crystal & space group & system & theory & remark & net unpaired spin inside the atomic Voronoi polyhedron [electrons] & spin-up minus spin-down s occupation in the atom's PAW sphere [electrons] & spin-up minus spin-down p occupation in the atom's PAW sphere [electrons] & integrated d spin density inside the atomic PAW sphere [electrons] \\
\hline
diamond cubic silicon & No. 227 & complex formed by a substitutional Au impurity and a Mn interstitial defect, charge +1, spin 3/2, about C3v symmetry, nucleus: Au with 4 Si at 2.34 to 2.50 Å and 1 Mn at 2.57 Å, part of the defect, 2.57 Å from the atom with the most spin & HSE06 & may be spin-contaminated; sensitive to the k-mesh & -0.259 & 0.005 & -0.114 & -0.072 \\
4H-silicon carbide & No. 186 & complex formed by a substitutional B impurity at the C site and a substitutional Be impurity at the Si site, 4H polytype, charge -2, spin 1/2, on the hexagonal site of Si and the quasi-cubic site of C, about Cs symmetry, nucleus: Si with 3 C at 1.89 to 1.91 Å and 1 B at 1.91 Å, 1.91 Å from the atom with the most spin & HSE06 & - & 0.017 & -0.002 & -0.004 & 0.009 \\